Simulation summary

When a free-standing (001) film of 6 cation layers cut from antipolar orthorhombic (Pbca) ZrO2 (indexed on a 10.1 × 5.3 × 5.1 Å cell, at -3% biaxial strain, bare) is calculated with r2SCAN+rVV10 (remark: not checked against measurements; it may have no barrier to the lower form; only metastable), the surface stress along the 5.11 Å cell edge (tensile positive) is 3.52 N/m, the tension-positive surface stress at right angles to the cell's 5.11 Å side is 3.20 N/m and the absolute in-plane shear surface stress parallel to the 5.11 Å cell edge is 0.01 N/m.

When gaseous Ge(OH)(iPr-amd) (name: (N,N'-diisopropylacetamidinato)(hydroxo)germanium) is calculated with ωB97M-V without VV10//ωB97X-D3(BJ), the electric dipole moment is 4.92 D.

When an O atom (neighbours Ga at 1.88 Å (which has 4 O), Ga at 2.08 Å (6 O), In at 2.25 Å (6 O), In at 2.40 Å (6 O)) in amorphous In-Ga oxide (In:Ga = 1:5) (defect-free, quenched sample 2, 1 eV broadening, energy scale calibrated to ZnO's measured peak) is calculated with LAK with a full core hole on r2SCAN geometries (remark: such values missed their lab check; a learned potential made the glass), the O K-edge absorption threshold (taken at a cross-section of 0.25 Mb) is 532.12 eV, the O K-edge absorption centroid position in the 528–548 eV window is 538.36 eV, the photon energy of the 1st of 3 absorption maxima at the oxygen K edge is 534.0 eV, the O K-edge photoabsorption peak location (no. 2 of 3) is 538.3 eV and the O K-edge XANES peak position (peak 3 of 3) is 540.4 eV.

We ran harmonic transition-state theory on rev-vdW-DF2 on the reaction Co(CH3C(CH2)CH3)(tmeda)Cl* → Co(tmeda)Cl* + CH3C(CH2)CH3* on Al/Co-terminated CoAl(110) (tmeda: tetramethylethylenediamine) (remark: this method missed its lab check on barriers; a bond is so stretched that an adsorbate may be little more than its pieces) and found that its log10 of the forward rate constant in s⁻¹ at 200 °C is 5.8, its log10 of the forward rate constant in s⁻¹ at 300 °C is 7.5 and its log10 of the forward rate constant in s⁻¹ at 400 °C is 8.6.